First-principles data

Compound & Symmetry & System & Theory & Remark & Result \\
\hline
AsCdPSi & Cc & C-on-P substitution, growth conditions giving the lowest defect formation energy & r2SCAN with HSE06 band edges & - & energy of formation for net charge 0 with the electron chemical potential at the VBM 2.78 eV; energy of formation for net charge -1 with the electron chemical potential at the VBM 2.80 eV \\
BaBi2Mg2 & P-3m1 & Mg monovacancy, growth conditions giving the lowest defect formation energy & r2SCAN+rVV10 with HSE06 band edges & further charges may be stable & formation energy ΔEf with the Fermi level at the center of the bandgap 1.19 eV \\